{"compound": "cubic diamond (carbon)", "system": "Si_C-Be_C, charge -1, spin 1/2, about C3v symmetry, nucleus: C with 3 C at 1.51 to 1.53 Å and 1 Be at 1.61 Å, 2.51 Å from the atom with the most spin, mean of 3 alike", "method": "HSE06 hybrid DFT", "isotropic ¹³C hyperfine coupling constant [MHz]": 19.1, "¹³C anisotropic hyperfine parameter b (A∥ = a + 2b) [MHz]": 7.65, "∫(ρ↑ − ρ↓) dV over the atom's Voronoi cell [electrons]": 0.061, "integrated s spin density inside the atomic PAW sphere [electrons]": 0.004, "site-projected net spin of p character (PAW sphere) [electrons]": 0.036}
{"compound": "3C-silicon carbide", "space_group": "F-43m", "system": "C_Si-C_Si, 3C polytype, charge +1, spin 1/2, about Cs symmetry, nucleus: C with 1 C at 1.67 Å and 3 Si at 1.92 to 1.93 Å, 2.53 Å from the atom with the most spin", "method": "DD-PBE0 on HSE06 geometries", "isotropic ¹³C hyperfine coupling constant [MHz]": 44.8, "¹³C anisotropic hyperfine parameter b (A∥ = a + 2b) [MHz]": 5.64, "∫(ρ↑ − ρ↓) dV over the atom's Voronoi cell [electrons]": 0.053}